Calculated properties

DFT-PBE gives a neutral molybdenum-on-tungsten antisite defect in orthorhombic WMoCuAl₅ (space group Cmmm, No. 65) ((110) biaxial strain ε = +1.5% (indexed on the ordered crystal's axes), 32 atoms per cell, elemental reference states) a defect formation energy of -0.5 eV. LAK gives Sb substituting for Si (site 1 of 5) in GeSi5C5Sn (space group P3m1) (1 in 15) (remark: doubtful: it includes the strain energy of another functional's geometry) a ΔE_sub of 3.6 eV.